With LAK, we obtain for L21 MnFe2Ge (remark: not the ground state) a DOS within ~0.2 eV of EF of 1.026 states/eV per atom, a mean carrier speed at the Fermi energy of 2.803 10⁵ m/s, a spin polarisation in the vicinity of the Fermi level of -52.15 % and a largest on-site spin moment of 2.701 μB.
With PBE, we obtain for beta-tin-type InSb (I-4m2) (+0.8% biaxial strain in the (001) plane) a DOS within ~0.2 eV of EF of 0.413 states/eV per atom and a mean carrier speed at the Fermi energy of 11.94 10⁵ m/s.
With PBEsol, we obtain for B2 MgSc a DOS within ~0.2 eV of EF of 1.231 states/eV per atom and a mean carrier speed at the Fermi energy of 3.183 10⁵ m/s.
With LDA, we obtain for trigonal Fe2PdPt (P3m1, no. 156) a DOS within ~0.2 eV of EF of 1.091 states/eV per atom, a mean carrier speed at the Fermi energy of 2.860 10⁵ m/s, a spin polarisation in the vicinity of the Fermi level of -62.90 % and a largest on-site spin moment of 2.723 μB.
With WC, we obtain for hcp Al a DOS within ~0.2 eV of EF of 0.425 states/eV per atom and a mean carrier speed at the Fermi energy of 14.67 10⁵ m/s.
With PBEsol, we obtain for CoV2Se4 (C2/m) (-1% uniaxial strain along [100]) a DOS within ~0.2 eV of EF of 0.710 states/eV per atom, a strain energy of 0.854 meV per atom and a σ_uniaxial (tensile > 0) of -1.742 GPa.
With vdW-DF-cx, we obtain for a 2D slab of Sn3Se5Te (cell parameters taken from Mo3Se5Te) a DOS within ~0.2 eV of EF of 0.480 states/eV per atom.
With PBEsol, we obtain for orthorhombic Ge5Sn3 (Pmm2, no. 25) (remark: doubtful) a DOS within ~0.2 eV of EF of 0.051 states/eV per atom.
Calculations on a 2D slab of TaSnSe4 with WC yield a DOS within ~0.2 eV of EF of 0.421 states/eV per atom.
With PBE, we obtain for orthorhombic PdNiGe2 (Pmn21, no. 31) (+4.5% strain along the [001] axis, no transverse cell relaxation) a DOS within ~0.2 eV of EF of 0.316 states/eV per atom.
Calculations on monoclinic TiNiGeSi (Pm, no. 6) (-0.8% (001) biaxial strain) with PBEsol yield a DOS within ~0.2 eV of EF of 0.598 states/eV per atom, a strain energy of 1.124 meV per atom and an average in-plane stress (σxx + σyy)/2 (tensile > 0) of -1.637 GPa.
With PBE, we obtain for hexagonal TaV2N3 (P-6m2, no. 187) (remark: doubtful) a DOS within ~0.2 eV of EF of 0.126 states/eV per atom.
With PBE, we obtain for B1 NbC a DOS within ~0.2 eV of EF of 0.370 states/eV per atom and a mean carrier speed at the Fermi energy of 8.027 10⁵ m/s.
With r2SCAN, we obtain for monoclinic Ru2Ni2SiGe3 (Pm, no. 6) (remark: doubtful) a DOS within ~0.2 eV of EF of 0.168 states/eV per atom.
With PBE, we obtain for hexagonal Hf2V (P-6m2, no. 187) a DOS within ~0.2 eV of EF of 1.024 states/eV per atom and a mean carrier speed at the Fermi energy of 2.733 10⁵ m/s.
Calculations on tetragonal ThRu2Ge2 (I4/mmm, no. 139) with MS2 yield a DOS within ~0.2 eV of EF of 0.452 states/eV per atom.